Calculated properties

At the r2SCAN meta-GGA level, monoclinic Y₅S₇ (space group C2/m) shows an enthalpy of formation of -2.4 eV atom⁻¹.